{"formula": "In3PAs2", "sg": "Imm2, orthorhombic", "xc": "SevenNet-0 (machine-learned potential)", "enthalpy of formation [eV atom⁻¹]": -0.22}
{"formula": "Cu2B2S3Se", "sg": "C2", "case": "Pt substituting for Cu, 1 in 8", "xc": "HSE06", "remark": "doubtful: it includes the strain energy of another functional's geometry", "energy of substitution [eV]": 1.63}